| Compound | Space group | System | Functional | Remark | Ionization energy [eV] |
|---|---|---|---|---|---|
| ordered Cd0.5Zn0.5O | P3m1 | (11-20) surface plane, 5.1 Å thick film | PBEsol | - | 5.85 |
| ordered GaTe0.5Se0.25S0.25 | - | two-dimensional (2D) nanosheet | r2SCAN | doubtful | 5.74 |
| cubic aluminum phosphide | - | (110) surface plane, 17.4 Å thick film | PBE0@PBE | - | 6.55 |
| lead fluoride | Fm-3m | (111) surface plane, 13.8 Å thick film | PBE | - | 6.57 |
| potassium triselenide | Cmc21 | (110) surface plane, 17.9 Å thick film | r²SCAN+rVV10 | - | 4.43 |
| 3C-silicon carbide | - | (110) surface plane, H-terminated 10.8 Å slab | HSE06@PBE | - | 5.67 |
| WSSe | R3m | two-dimensional (2D) nanosheet, 1-layer-thick film | HSEsol | doubtful | 5.48 |
| ZrO2 | Pca21 | (100) surface, 10.6 Å film | r²SCAN+rVV10 | doubtful: the cells may differ in a second way, such as a distortion that only some of them made, so their differences needn't come from the stated change | 7.64 |
| akimotoite (magnesium metasilicate) | - | (11-20) surface plane, 7.1 Å thick film | HSE06@PBE | - | 7.99 |
| Ba2PCl | R-3m | (11-20) surface plane, 6.8 Å thick film | LDA | - | 3.13 |
| ordered InBr0.5I0.5 | Amm2 | (010) surface plane, 11.6 Å thick film | optB88-vdW | - | 5.30 |
| silica | - | (110)-cut slab, roughly 12 Å in thickness, outermost O sites occupied by S | LDA | - | 7.23 |